formula & system & functional & remark & result \\
\hline
addition of H⁺ and HSO4⁻ to [Ru(OH)4(H2O)2](aq) with loss of H2O to produce [RuO(SO4)(H2O)4](aq) & ligand, in any protonation state: sulfate & ωB97M-V/SMD//B3LYP-D4 with 12 explicit outer waters & not checked against measurements, and ωB97M-V/SMD's mean absolute error on binding constants is 2.5 log units & log K at 25 °C 4.1; ΔrG⦵(25 °C) -23.4 kJ/mol \\
bimolecular gas-phase insertion step SiHCl + SiHCl3 → SiH2ClSiCl3 & - & transition-state theory with Eckart tunneling on PW6B95-D3(BJ)//ωB97X-D3(BJ) & the same calculation in ωB97M-V missed its lab check on rates; may be far slower at low pressure & log10 k at 100 °C (high-pressure limit, k in cm³ molecule⁻¹ s⁻¹) -14.6; log10 k at 200 °C (high-pressure limit, k in cm³ molecule⁻¹ s⁻¹) -14.6; log10 k at 300 °C (high-pressure limit, k in cm³ molecule⁻¹ s⁻¹) -14.5; log10 k at 400 °C (high-pressure limit, k in cm³ molecule⁻¹ s⁻¹) -14.5 \\